First-principles data

Formula	Symmetry	Theory	Lowest optical phonon at the zone centre (negative if imaginary) [cm⁻¹]
AlBi3O	Pm-3m, #221	LDA	-62.27